r2SCAN+rVV10 run on MeOH adsorbed on hydroxylated monoclinic HfO2(-111), with 2.3 terminal OH and 2.3 bridging OH per nm², coverage 0.76 per nm², intact finished: E_def,surf = 0.28 eV, adsorbate distortion energy = 0.07 eV, interaction energy of the deformed adsorbate and surface = -1.80 eV, non-local van der Waals contribution to the adsorption energy = -0.23 eV, change in zero-point energy upon adsorption = 0.07 eV, ω_max of the adsorbate (harmonic) = 3123 cm⁻¹
r2SCAN+rVV10 run on adsorption system of CF2 on hydroxylated Al2O3(0001) (α phase), 15.3 bridging OH nm^-2, molecular adsorbate, areal density 0.73 nm⁻² finished: E_def,surf = 0.55 eV, adsorbate distortion energy = 0.29 eV, interaction energy of the deformed adsorbate and surface = -1.53 eV, non-local van der Waals contribution to the adsorption energy = -0.20 eV, change in zero-point energy upon adsorption = 0.07 eV, ω_max of the adsorbate (harmonic) = 1064 cm⁻¹
r2SCAN+rVV10 run on CH4 adsorbed on α-quartz SiO2(0001) with 9.7 geminal silanols per nm², coverage 0.70 per nm², intact finished: E_def,surf = 0.00 eV, adsorbate distortion energy = 0.00 eV, interaction energy of the deformed adsorbate and surface = -0.16 eV, non-local van der Waals contribution to the adsorption energy = -0.10 eV, change in zero-point energy upon adsorption = 0.03 eV, ω_max of the adsorbate (harmonic) = 3151 cm⁻¹
r2SCAN+rVV10 run on TaCl5 adsorbed on H-terminated Si(110), with one H on each top Si atom, molecular adsorbate, areal density 0.80 nm⁻² finished: E_def,surf = 0.04 eV, adsorbate distortion energy = 0.16 eV, interaction energy of the deformed adsorbate and surface = -0.66 eV, non-local van der Waals contribution to the adsorption energy = -0.38 eV, change in zero-point energy upon adsorption = 0.01 eV, ω_max of the adsorbate (harmonic) = 418 cm⁻¹